Simulation summary

Formula, Space group, Functional, Remark, ΔH_f [eV/atom]
rhombohedral AuSbS2, "R-3m, no. 166", PET-OMat-S (machine-learned potential), -, 0.0
trigonal ZrSi4C3Ge2, "P3m1, no. 156", LDA, doubtful: it includes the strain energy of another functional's geometry, 0.1
hexagonal B2NP, "P-6m2, no. 187", LDA, -, 0.1
hexagonal Mo3NbS8, "P-6m2, no. 187", PBEsol+D3(BJ)-ATM, -, -1.1